HfZr₂Ir₂PdAl₃ in Amm2 by DFT (r2SCAN) => absorption of a small sphere in water (400 to 700 nm) 13 μm²/μm³, absorption of a small sphere in water (700 to 1350 nm) 4.5 μm²/μm³
La₂NiRu₂ in Immm by DFT (r2SCAN) (remark: metallic, and in good metals electrons carry most of the heat) => bulk over shear modulus 4.29, longitudinal sound speed 4.00 km/s, transverse sound speed 1.69 km/s, mean sound speed 1.91 km/s, Debye temperature 206 K, minimum lattice thermal conductivity 0.54 W/(m K)
Ba₂Rh₃Sn in R3̄m by DFT (r2SCAN) => bulk modulus 87 GPa
La₂Mg₁₅Ag₂ in R3̄m by DFT (r2SCAN) => states at the Fermi level per eV per atom of its element (La 5d) 1.59, states at the Fermi level per eV per atom of its element (La 4f) 0.11, states at the Fermi level per eV per atom of its element (Ag 4d) 0.028
Tl₂MnCl₂F₂ in I4/mmm by r2SCAN+U+rVV10 shifted to the HSE06 gap => onset of direct absorption at 1 per μm 4.21 eV, calculated onset above band gap 0.10 eV, onset of direct absorption at 10 per μm 4.79 eV, direct absorption at 589 nm 0.00 per μm, efficiency of an ideal solar cell 0.5 μm thick by direct absorption 0.0 %
Ca₂Ni₄InSi₃ in P4̄m2 by DFT (r2SCAN) => mean Bader basin volume (Ca) 12.8 Å³, mean Bader basin volume (Ni) 16.0 Å³, mean Bader basin volume (In) 18.8 Å³, mean Bader basin volume (Si) 17.5 Å³
Co2SnTa4Se12 in C2/m by r2SCAN+rVV10 => volume 22 Å³ per atom
YMnCoB₂ in I4̄m2 by DFT (r2SCAN) => electrons per atom (filled shells, Y 4d) 2.0, band centre from the Fermi level (filled shells, Y 4d) -3.03 eV, electrons per atom (filled shells, Mn 3d) 5.7, band centre from the Fermi level (filled shells, Mn 3d) -2.53 eV, electrons per atom (filled shells, Co 3d) 7.8, band centre from the Fermi level (filled shells, Co 3d) -2.19 eV